At the r²SCAN+rVV10 level, a Ni dopant on a Zn site in stannite-type Cu2ZnSiTe4 (1 in every 4 substituted) (remark: doubtful: the moment doesn't fit the electron count, so bands are partly filled on this k-mesh) shows a total spin magnetic moment of the cell of 1.333 μ_B and a maximum atom-resolved spin moment of 0.838 μ_B.
According to r2SCAN meta-GGA, the (100) tetragonal IrPd2Zn5 surface (I4/mmm) (film thickness 9.7 Å) (remark: doubtful) has a density of electronic states g(E) within roughly 0.2 eV on either side of the Fermi level of 0.367 states/eV per atom.
At the GGA-PBEsol level, a neutral S-on-P antisite in Y6SnP2S3 (P-1) (36-atom cell, from the pure elements) shows a formation enthalpy of -0.8 eV.
According to r2SCAN meta-GGA, Hf4ZrC5 (I4/mmm) has a cell parameter a of 3.293 angstrom, a c-axis length of 23.26 angstrom, a calculated density of 11.39 g cm⁻³, an average nearest-neighbour interatomic distance of 2.317 angstrom and a minimum interatomic distance of 2.311 angstrom.
At the PET-MAD-S 1.6 (machine-learned potential) level, the (001) surface of LaRh4In6 (I-42m) (14.9 Å film) shows a surface energy per unit area of 1.3 J m-2.
According to vdW-DF3-opt1, a Ta dopant on a Cu site in Heusler TiCu2Al (1 in every 16 substituted) has a density of electronic states g(E) within roughly 0.4 eV on either side of the Fermi level of 0.508 states/eV per atom.
According to WC, the (11-20) rhombohedral Mg2Zn3Se4Te surface (R3m) (film thickness 6.2 Å) has a CBM depth below vacuum of 3.3 eV.
According to HSE06 hybrid DFT, C15 TiCr2 has a density of electronic states g(E) within roughly 0.4 eV on either side of the Fermi level of 0.382 states/eV per atom.